Calculated properties

SrCa(CO3)2(102) surface (Pmc21) / r2SCAN meta-GGA (remark: may be polar) / surface energy per unit area 0.69 J/m2
LuHf2N (Cmmm) / r2SCAN meta-GGA / theoretical density 12.21 g/cm3 / E_compound − E_competing phases 95 meV atom⁻¹ / cohesive energy 6.41 eV/atom / electronic density of states at the Fermi level N(E_F) 0.75 per eV per atom
SmMnO3 (Pnma) / PBEsol+DMFT at 600 K (remark: 4f levels left out; 4f moments left out) / smaller of the magnetic-ion shares of the valence and conduction band edge states in DMFT, taken as 0 when no gap exists or a wide band sets it 63 % / average long-lived magnetic moment of the Mn atoms from DMFT 3.87 μ_B
half-Heusler LiMgSb(110) surface / r2SCAN meta-GGA / IP 4.61 eV